Br3 Cs3 Cu1 Fr1 (space group Amm2)
functional: vdW-DF2
alloy formation enthalpy from the Cmmm parent compounds Fr4CuBr3 and Cs4CuBr3: 0.258 meV atom⁻¹